DFT results

TM gives Ti2ZnBr4 in #12 (remark: doubtful: it includes the strain energy of another functional's geometry) a formation enthalpy of -1.0 eV per atom.
PBEsol gives Y2TeS in R-3m a formation enthalpy of -1.8 eV per atom.